Computed values

Within r²SCAN+rVV10 with HSE06 band edges, a film of rhombohedral Ba$_{2}$PCl(10$\bar{1}$4) on cubic Si(111) is found to have a valence band lineup (Ba$_{2}$PCl measured from Si) of -0.463 eV and a conduction band lineup (Ba$_{2}$PCl measured from Si) of 0.237 eV. Within r²SCAN+rVV10 with HSE06 band edges, a film of rhombohedral GeSb$_{2}$Te$_{4}$(0001) on orthorhombic AgCu$_{2}$PS$_{4}$(010) is found to have a valence band lineup (GeSb$_{2}$Te$_{4}$ measured from AgCu$_{2}$PS$_{4}$) of 1.33 eV and a conduction band lineup (GeSb$_{2}$Te$_{4}$ measured from AgCu$_{2}$PS$_{4}$) of -0.941 eV. a film of tetragonal SrO$_{2}$(001) on monoclinic Mg$_{3}$P$_{2}$O$_{8}$(011) was studied in r²SCAN+rVV10 with HSE06 band edges, where its valence band lineup (SrO$_{2}$ measured from Mg$_{3}$P$_{2}$O$_{8}$) equals 2.26 eV and its conduction band lineup (SrO$_{2}$ measured from Mg$_{3}$P$_{2}$O$_{8}$) equals -0.275 eV. a film of trigonal La$_{2}$O$_{3}$(0001) on rhombohedral RbTbS$_{2}$(0001) was studied in r²SCAN+rVV10 with HSE06 band edges (remark: 4f levels left out), where its valence band lineup (La$_{2}$O$_{3}$ measured from RbTbS$_{2}$) equals -3.10 eV and its conduction band lineup (La$_{2}$O$_{3}$ measured from RbTbS$_{2}$) equals -0.948 eV. a film of orthorhombic Sc$_{2}$Se$_{3}$(001) on cubic KBr(100) was studied in r²SCAN+rVV10 with HSE06 band edges, where its valence band lineup (Sc$_{2}$Se$_{3}$ measured from KBr) equals 2.09 eV and its conduction band lineup (Sc$_{2}$Se$_{3}$ measured from KBr) equals -2.18 eV. Pnma LaLuO3(100) on P42/mnm SnO2(100) was studied in r²SCAN+rVV10 with HSE06 band edges, where its valence band lineup (LaLuO$_{3}$ measured from SnO$_{2}$) equals 0.779 eV and its conduction band lineup (LaLuO$_{3}$ measured from SnO$_{2}$) equals 4.48 eV. a film of orthorhombic Ca$_{2}$Sn(001) on orthorhombic ZrO$_{2}$(100) was studied in r²SCAN+rVV10 with HSE06 band edges, where its valence band lineup (Ca$_{2}$Sn measured from ZrO$_{2}$) equals 4.85 eV and its conduction band lineup (Ca$_{2}$Sn measured from ZrO$_{2}$) equals -0.270 eV. Within r²SCAN+rVV10 with HSE06 band edges, Fm-3m Na2S(110) on Fm-3m CaTe(100) is found to have a valence band lineup (Na$_{2}$S measured from CaTe) of -1.59 eV and a conduction band lineup (Na$_{2}$S measured from CaTe) of -0.0249 eV.